Calculated properties

compound; space group; system; method; remark; result
AlIn4CuS8; P-42m, No. 111; -; PBEsol; without LO-TO splitting; maximum zone-center phonon frequency (no LO-TO splitting) 437 cm⁻¹
Al4InZn3La2; Amm2, No. 38; -; MACE-MPA-0 (machine-learned potential); -; E_f -0.43 eV/atom
Al4Sc5La; P4/mmm, No. 123; -; r2SCAN; -; average volume per atom 21.5 A^3/atom
BeMg3N2O; P4/mmm, No. 123; -; MS1; -; electron band mass 0.26 mₑ
In7NP3As3; R3m; -; PET-OMat-S+D3(BJ) (machine-learned potential); -; "G_VRH 27.57 GPa; E_VRH 72.13 GPa; second-order elastic constant C11 102.0 GPa; second-order elastic constant C12 43.54 GPa; second-order elastic constant C13 37.47 GPa; second-order elastic constant C33 124.3 GPa"
PbZn3SSe3; Pmm2; -; PBEsol; doubtful; harmonic average of the effective mass of holes over crystal directions 0.673 mₑ
GaZnScHf; F-43m, No. 216; -; PBEsol; -; E_f -0.41 eV/atom
Hf4Si2AsPTe4; I-42m, No. 121; -; HSE06+D3(BJ); -; E_f -0.97 eV/atom
GaInZn2Ag4; Cmmm, No. 65; -; HSE06; -; average volume per atom 17.4 A^3/atom
BaCa2SrNb2O9; P-3m1; -; HSE06; doubtful; harmonic average of the effective mass of holes over crystal directions 1.867 mₑ
TlY2CsTe4; P-6m2, No. 187; -; PBEsol; -; B0 32 GPa
Cs2PoBr2Cl4; I4/mmm, No. 139; -; r2SCAN; -; "harmonic average of the effective mass of holes over crystal directions 1.727 mₑ; highest phonon frequency at q = 0 for the cell used in the calculation 270.3 cm⁻¹; energy of mixing ΔE_mix (reference states: Cs2PoBr6 and Cs2PoCl6, both in space group Fm-3m) 2.858 meV atom⁻¹"
Ru4NiCo3; Im-3m, No. 229; -; PBEsol; -; "density of states within about 0.2 eV of the Fermi energy 1.677 states/eV per atom; spin polarization near EF -51.65 %; maximum local spin moment 1.312 μB"
Ag2HgSnS3Se; Cm; -1% uniaxial strain along [010]; PBE0-1/3; -; calculated VBM–CBM gap 2.01 eV
GaIn2BSb2As2; Pmm2, No. 25; -; HSE06; -; average volume per atom 25.7 A^3/atom
InPdAu2Sb; P3m1, No. 156; -; PBEsol; -; average volume per atom 21.2 A^3/atom
PSF3; Pmn21, No. 31; -; HSE06+D3; -; calculated VBM–CBM gap 6.04 eV
1T-ZrTe2; P-3m1; +3% uniaxial strain along [1-100]; rVV10; without LO-TO splitting; maximum zone-center phonon frequency (no LO-TO splitting) 199 cm⁻¹
PdSiTe; F-43m; -; HSE06; -; B0 96 GPa
Cd2MgC3N6; C2/m, No. 12; -; PET-OMAD-S (machine-learned potential); -; "directionally averaged lattice thermal conductivity κL at 300 K 4.671 W/(m·K); orientation-averaged phonon thermal conductivity at 300 K for isotopically pure material 4.699 W/(m·K)"
Al2Sr3S6; I4/mmm, No. 139; -; HSE06; -; calculated VBM–CBM gap 0.66 eV
AlLiSe2O8; C2/m, No. 12; -; r2SCAN; -; calculated VBM–CBM gap 3.89 eV
Cd2SeTe; P3m1, No. 156; -; r2SCAN; doubtful; ε(0) 10.4
SrTiPt2Sn; I-4m2; -; r2SCAN; -; "theoretical density 9.925 g/cm^3; average nearest-neighbour interatomic distance 2.784 Å; unit cell dimension a 4.291 Å; length of lattice vector c 11.71 Å; Sn-site bond length averaged over the 4 nearest neighbours 2.686 Å"
InB4NAs4; R3m, No. 160; -; PET-MAD-S 1.6 (machine-learned potential); -; lowest ω_opt(Γ) (< 0 if imaginary) 62.66 cm⁻¹
Lu3C; Immm; -; rev-vdW-DF2; -; "density of states within about 0.2 eV of the Fermi energy 1.075 states/eV per atom; average electron speed at the Fermi level 2.291 10⁵ m/s"
Ge2TeSe4S2; C2, No. 5; on the lattice of Sn2TeSe4S2; r2SCAN+rVV10; without LO-TO splitting; maximum zone-center phonon frequency (no LO-TO splitting) 293 cm⁻¹
Nb2CuSi2; Immm; -; PBEsol; -; electron-phonon resistivity at 300 K 23.8 uOhm cm
C15 TiCo2; Fd-3m; +5.4% shear strain between [001] and [110]; SG4; -; "density of states within about 0.2 eV of the Fermi energy 1.401 states/eV per atom; elastic strain energy 14.81 meV atom⁻¹; shear stress τ 7.420 GPa"
IrZn2Mg; Fm-3m, No. 225; -; PBEsol; -; average volume per atom 14.3 A^3/atom
Zn4Hg4Se5S3; P1, No. 1; -; vdW-DF3-opt1; -; E_f -0.45 eV/atom
AlTiC2; P4/mmm, No. 123; -; PBEsol; -; E_f -0.10 eV/atom